Simulation summary

[RPBE//rev-vdW-DF2] Al(CH₃CH(CH₂)CH₃)Cl* on Al/Ru-terminated RuAl(110) (remark: the same calculation in rev-vdW-DF2 missed its lab check): energy of formation from Al(s), CH₄(g), HCl(g) and H₂(g) = 1.17 eV
[r2SCAN] HfZrO4 (Pc), Ta on Hf's site next to interstitial H, an ordered alloy, in its lowest form at each charge (remark: not checked against measurements): (-2/-1) CTL above the VBM = 4.08 eV, pressure coefficient of the (-1/-2) charge transition level with respect to the valence band edge = 15 meV/GPa, pressure coefficient of the (-1/-2) transition level relative to the conduction band, as depth below the CBM = -2 meV/GPa
[r²SCAN+rVV10 with HSE06 band edges] Mg1 Se2 Zn1 (P4̄m2), Ge incorporated on the Zn sublattice (Ge_Zn), ordered alloy, chemical potentials referenced to the elemental phases (remark: not checked against measurements): formation energy ΔE_f with the Fermi level at the center of the bandgap = 2.22 eV, ground-state defect charge for E_F − E_V = E_g/2 = 0.00 e
[r2SCAN] Si2N2O (Cmc21), P on Si's site, charge -1, C1 symmetry: P–O bond length at the defect = 1.605 Å, net integrated spin magnetization = 0 Bohr magnetons